- monoclinic Ca3Ni2In3 intermetallic (space group C2/m): r²SCAN width of the energy range where the principal components of Re ε differ in sign 0.00 eV, avg. Im ε_inter for λ from 800 to 2500 nm 33
- trigonal rubidium silver zirconium bromide RbAgZrBr6 (space group P-31c): r²SCAN+rVV10 average partial charge on rubidium by Bader partitioning 0.86 e, average partial charge on silver by Bader partitioning 0.55 e, average partial charge on zirconium by Bader partitioning 2.29 e, average partial charge on bromine by Bader partitioning -0.62 e
- orthorhombic Nb12PdAl3 intermetallic (space group Pmmm): r²SCAN L* value 83, CIE a* 1, CIELAB b* 4, chroma C* 4
- monoclinic cesium bismuth bromide CsBiBr4 (space group P21/c): r²SCAN+rVV10 absolute value of eQV_zz/h at the bismuth nucleus 324 MHz, highest-frequency Bi NQR line 54.0 MHz
- rhombohedral rubidium actinium zirconium oxide Rb3Ac3ZrO8 (space group R-3m): HSE calculated lowest direct bandgap 4.02 eV, calculated band gap in the presence of spin-orbit coupling 3.73 eV, calculated lowest direct energy gap with spin–orbit effects 3.73 eV
- Ba3Sn2MoO9 (space group C2/m): r²SCAN+U 4d orbital population per Mo atom (occupied states) 3.8, molybdenum 4d band centre (filled states only, valence band top at zero) -3.79 eV, 2p orbital population per O atom (occupied states) 5.2, oxygen 2p band centre (filled states only, valence band top at zero) -3.26 eV
- CsScH2As2O8 (space group P-1): r²SCAN E_above_hull 0.0 meV/atom, cohesive energy 4.62 eV/atom, theoretical density 3.83 g/cm^3
- tetragonal barium magnesium indium germanide Ba2Mg3InGe4 (space group P-4m2): r²SCAN small-sphere absorption in water over the 400–700 nm range 10 μm²/μm³, small-sphere absorption in water over the 700–1350 nm range 7.7 μm²/μm³
- RbAgSe (space group P63/mmc): r²SCAN+rVV10 volume per atom 28.8 Å³/atom
- monoclinic CaCu intermetallic (space group P21/m): r²SCAN average partial charge on calcium by Bader partitioning 1.30 e, average partial charge on copper by Bader partitioning -1.30 e
- Zr2TiZn3 (space group P4/mmm): r²SCAN bulk modulus B0 117 GPa
- YAm6O12 (space group R-3): r²SCAN magnetic moment per atom 1.74 μB per atom